Formula; System; Method; Remark; O 1s photoelectron peak position on a vacuum-referenced binding-energy scale calibrated with one experimental line [eV]; O 1s binding energy shift relative to the substrate peak [eV]
α-quartz SiO2(0001) with 9.7 F per nm²; "surface O atom (bonded to 2 Si; 1.8 Å below the surface's top heavy atom; one of 7 alike)"; HSE06 ΔSCF on r2SCAN+rVV10 geometries; its lab check passed, but had no case like this; 539.29; 0.28